Computed values

crystal & symmetry & case & functional & remark & result \\
\hline
ZrTiGe$_4$O$_{12}$ & C2 & neutral germanium vacancy defect ($\mathrm{Vac_{Ge}}$) (site 1 of 2), 36-site supercell, all Δμ = 0 relative to the elemental phases & PBEsol & - & defect formation energy 9.42 eV \\
MoAgCl$_6$ & R-3 & - & r2SCAN & - & lattice constant a 6.187 Å; lattice constant c 17.10 Å \\
Ir3Pt & R-3m & - & HSE06 & doubtful: it includes the strain energy of another functional's geometry & energy of formation 0.04 eV per atom \\
RuCoNiAl & I-4m2 & - & HSE06 & - & density of states within about 0.2 eV of the Fermi level 0.301 states/eV per atom; spin polarisation near the Fermi level -24.56 %; largest spin moment on one atom 2.148 μB \\
Cs$_5$CuSb$_2$ & R-3m & (11-20) facet, 15.9 Å thick & HSE06 & - & calculated band gap 0.67 eV \\
Sc2Pt4AlGe & Amm2 & (010) surface, 5.3 Å film & optB88-vdW & doubtful: it includes the strain energy of another functional's geometry & surface energy 1.86 J/m² \\
orthorhombic lanthanum indate & - & - & PBEsol & - & energy of formation -2.62 eV per atom \\
YSc$_5$AlN$_7$ & Cm & phosphorus incorporated on the nitrogen sublattice ($\mathrm{P_{N}}$) (site 2 of 7), 1-in-14 replacement & PBEsol & doubtful: it relaxed to a cell whose proportions differ from the given one's by over 8% & substitution energy 2.27 eV \\
LaSc$_2$Ga$_2$ & I4/mmm & (100) facet, 6.6 Å thick & HSE06 & - & density of states within about 0.2 eV of the Fermi level 0.946 states/eV per atom \\
Sr$_4$Hf$_3$TiO$_{11}$ & Pm & - & r2SCAN+D3(BJ)-ATM & - & density of states within about 0.4 eV of the Fermi level 0.153 states/eV per atom \\
NbPtGe & P-6m2 & (11-20) facet, 12.9 Å thick & SevenNet-l3i5 (machine-learned potential) & - & surface energy 1.00 J/m² \\
MnFe$_2$Al$_3$ & P4/mmm & - & r2SCAN & doubtful: it relaxed to a cell whose proportions differ from the given one's by over 8% & lowest optical phonon at the zone centre (negative if imaginary) 130.4 cm⁻¹ \\
post-titanite CaGe$_2$O$_5$ & - & tellurium incorporated on the germanium sublattice ($\mathrm{Te_{Ge}}$) (6-fold site), 1-in-8 replacement & SevenNet-l3i5 (machine-learned potential) & - & substitution energy 3.26 eV \\
TaZnAl$_2$ & P4/mmm & tin incorporated on the tantalum sublattice ($\mathrm{Sn_{Ta}}$), 1-in-8 replacement & HSE06 & - & density of states within about 0.4 eV of the Fermi level 0.318 states/eV per atom \\
InGa$_3$P$_3$As & R3m & antimony incorporated on the arsenic sublattice ($\mathrm{Sb_{As}}$), 1-in-4 replacement & PBEsol & - & substitution energy 1.00 eV \\
CaTcF6 & Fm-3m & (110) surface, 8.8 Å film & LDA & - & calculated band gap 0.00 eV \\